Simulation summary

| Crystal | Symmetry | Case | Method | Remark | Result |
|---|---|---|---|---|---|
| monoclinic Zn3MnF8 | #8 | - | r2SCAN+U | - | rms displacement at 298 K (Zn, a) 0.116 Å; rms displacement at 298 K (Zn, b) 0.104 Å; rms displacement at 298 K (Zn, c) 0.108 Å; rms displacement at 298 K (Mn, a) 0.117 Å; rms displacement at 298 K (Mn, b) 0.099 Å; rms displacement at 298 K (Mn, c) 0.119 Å |
| rhombohedral RbTmS2 | #166 | - | r2SCAN+rVV10 | - | mean phonon frequency (Rb) 87 cm-1; mean phonon frequency (Tm) 107 cm-1; mean phonon frequency (S) 229 cm-1 |
| trigonal Tl2SnF6 | #164 | - | r²SCAN | - | isochoric specific heat at 298 K 0.310 J/(g K) |
| hexagonal ScZn3P3 | #194 | p-type carriers | r2SCAN with spin–orbit coupling | The undoped crystal's own electrons and holes change the coefficient by 10 μV/K or more up to 10¹⁹ per cm³ at 600 K and up to 10²⁰ at 900 K, and the second set's often at heavier doping and lower temperature too. Those values hang on the gap, and on giving electrons and holes the same relaxation time. r2SCAN usually makes a gap too narrow. HSE06 gives these bands a gap of 0.74 eV | Seebeck coefficient at 300 K (doping 1e+18 per cm³) 423 μV/K; Seebeck coefficient at 300 K (doping 1e+19 per cm³) 241 μV/K; Seebeck coefficient at 300 K (doping 1e+20 per cm³) 75 μV/K; Seebeck coefficient at 300 K (doping 1e+21 per cm³) 36 μV/K |